{"compound": "the gas-phase ion-pair formation e⁻ + OsI2 → OsI⁺ + I⁻ + e⁻", "method": "PBE0-D3(BJ)//ωB97X-D3(BJ)", "remark": "not checked against measurements", "thermochemical threshold energy at 0 K [eV]": 8.24}
{"compound": "monoclinic (P21/c) Hf0.5Zr0.5O2 with Er on 6.25% of the cation sites and compensating vacancies on 1.56% of the O sites", "system": "clamped to the polar phase's (001) plane at +2% biaxial strain, in its own lowest orientation, one quasi-random Hf15Zr15Er2O63 cell", "method": "DFT-PBEsol", "remark": "not checked against measurements", "shortest edge of the pseudocubic cell [Å]": 5.150, "middle edge of the pseudocubic cell [Å]": 5.157, "longest edge of the pseudocubic cell [Å]": 5.357}
{"compound": "H interstitial in amorphous Ga-Zn-O (Ga:Zn = 5:1)", "system": "N = 174 atoms, sample 8", "method": "HSE06 + transition-state theory with r2SCAN prefactors", "remark": "a learned potential made the glass; the activation energy is too high, to judge by measurements", "log10 of the defect's diffusivity in cm²/s (at 100 °C, Fermi level at the conduction band minimum, with trapping at charge -1)": -18.7, "log10 of the defect's diffusivity in cm²/s (at 200 °C, Fermi level at the conduction band minimum, with trapping at charge -1)": -14.9, "log10 of the defect's diffusivity in cm²/s (at 300 °C, Fermi level at the conduction band minimum, with trapping at charge -1)": -12.4, "log10 of the defect's diffusivity in cm²/s (at 400 °C, Fermi level at the conduction band minimum, with trapping at charge -1)": -10.7}
{"compound": "hydroxylated m-ZrO2(-111) surface (4.5 bridging OH/nm²)", "system": "tetrakis(dimethylamido)zirconium adsorbed on a full inhibitor layer of (dimethylamino)trimethylsilane (bound by SiMe3(NMe2) + H* → SiC3H9* + C2H7N; 3.0 per nm²), in-plane cell area 1.33 nm², pressure of the gas 10 Pa", "method": "transition-state theory on r2SCAN+rVV10", "remark": "not checked against measurements; with estimated vibrations", "log10 of the equilibrium fractional coverage by the intact molecule, ignoring reactions (250 °C)": -9.0}
{"compound": "net deposition reaction Ta(CH3)3Cl2 (g) + 9⁄4 SiH3CH3 (g) -> TaSi2 (s) + 1⁄4 SiCl2 (g) + 21⁄4 CH4 (g) + 3⁄2 HCl (g)", "method": "RPBE//rev-vdW-DF2", "remark": "this method missed its lab check, putting depositions too far uphill", "electronic reaction energy [eV]": -3.16, "reaction free energy with each gas at 1 bar (200 °C) [eV]": -4.65, "reaction free energy with each gas at 1 bar (300 °C) [eV]": -5.01, "reaction free energy with each gas at 1 bar (400 °C) [eV]": -5.36}
{"compound": "rutile TiO2 with 2 Y_Ti and 1 V_O per 8-f.u. cell", "system": "single-domain (101) thin film coherent with SnO2, at 0 K and constant strain, energetically preferred among sampled configurations, P1 structure, axes of the rutile parent cell", "method": "DFT (LDA)", "remark": "the same calculation in r2SCAN+rVV10 missed its lab check; r2SCAN+rVV10 missed a lab check of how strain shifts anatase's soft mode; undoped rutile TiO2 comes out much too soft", "polarization induced by 1 MV/cm (normal to the film, in the softer sense) [μC/cm²]": 3.05, "energy density stored at 1 MV/cm (normal to the film, in the softer sense) [J/cm³]": 1.52}
{"compound": "Si-I", "system": "Zn_Si-In_Si complex, charge -1, atom: Si with 1 Zn at 2.32 Å and 3 Si at 2.33 to 2.36 Å, 2.3 Å from the defect", "method": "PBEsol ΔSCF on r2SCAN geometries", "remark": "such values missed their lab check; one k-point can split like atoms by about 0.3 eV; the frozen core may make Si's shifts 10 to 20% too large", "core-level Si 2p binding-energy shift (relative to the perfect crystal) [eV]": -0.79}
{"compound": "dried amorphous SiO2, with strained, exposed Si and 1.4 free OH per nm²", "system": "reaction HfCl4 → HfCl3* + Cl* (opening one of the surface's Si-O bonds), 1.45 nm² cell", "method": "HSE06-D3(BJ)//r2SCAN+rVV10", "remark": "not checked against measurements; one patch of a glass that a learned potential made; the slab has a lower form", "reaction energy (from the separated reactants to the adsorbed products) [eV]": -3.22}